DFT results

Within r2SCAN meta-GGA, CuNi2SnTe2 in P63/mmc is found to have a ρ of 8.20 g/cm^3, a cohesive energy E$_c$ of 3.61 eV per atom and a DOS at the Fermi level of 0.395 per eV per atom. Experiment gives ZnP2 (P41212) a density of 3.51 g/cm³ (tetragonal). Within r2SCAN meta-GGA, ZnP2 in P41212 is found to have a ρ of 3.59 g/cm^3, an energy above the convex hull of competing phases of -122 meV/atom and a cohesive energy E$_c$ of 3.08 eV per atom. Mo$_3$Ge$_2$Si$_4$ in #139 was studied in r2SCAN meta-GGA, where its ρ equals 7.23 g/cm^3, its energy above the convex hull of competing phases equals 30 meV/atom, its cohesive energy E$_c$ equals 5.15 eV per atom and its DOS at the Fermi level equals 0.07 per eV per atom. Mn$_2$NbGa in #63 was studied in r2SCAN meta-GGA, where its ρ equals 7.44 g/cm^3, its energy above the convex hull of competing phases equals 51 meV/atom, its cohesive energy E$_c$ equals 4.13 eV per atom and its DOS at the Fermi level equals 0.57 per eV per atom. TiVSbO$_6$ in #29 was studied in r2SCAN+U, where its ρ equals 5.45 g/cm^3 and its energy above the convex hull of competing phases equals 30 meV/atom. ZrTiRh6 in P63/mmc was studied in r2SCAN meta-GGA, where its ρ equals 10.76 g/cm^3, its energy above the convex hull of competing phases equals 48 meV/atom, its cohesive energy E$_c$ equals 6.03 eV per atom and its DOS at the Fermi level equals 0.98 per eV per atom. Within r2SCAN meta-GGA, cubic NaWO$_3$ is found to have a ρ of 7.27 g/cm^3, a cohesive energy E$_c$ of 5.80 eV per atom and a DOS at the Fermi level of 0.192 per eV per atom. CuTi$_{27}$N$_{21}$ in #8 was studied in r2SCAN meta-GGA, where its ρ equals 5.27 g/cm^3, its cohesive energy E$_c$ equals 6.39 eV per atom and its DOS at the Fermi level equals 0.437 per eV per atom. U$_3$Ni$_3$Sb$_4$ in #220 was studied in r2SCAN+rVV10, where its ρ equals 11.05 g/cm^3, its energy above the convex hull of competing phases equals -109 meV/atom and its cohesive energy E$_c$ equals 5.02 eV per atom. Within r2SCAN+rVV10, ordered HgTe$_{0.75}$S$_{0.25}$ in #115 is found to have a ρ of 7.82 g/cm^3, an energy above the convex hull of competing phases of 30 meV/atom, a cohesive energy E$_c$ of 1.85 eV per atom and a DOS at the Fermi level of 0.01 per eV per atom. Within r2SCAN meta-GGA, Ho4Si3B8 in P21 (no spin) is found to have a ρ of 6.96 g/cm^3 and a DOS at the Fermi level of 0.237 per eV per atom. CaHf$_{15}$O$_{31}$ in #1 was studied in r2SCAN meta-GGA, where its ρ equals 9.43 g/cm^3, its energy above the convex hull of competing phases equals 65 meV/atom and its cohesive energy E$_c$ equals 7.67 eV per atom.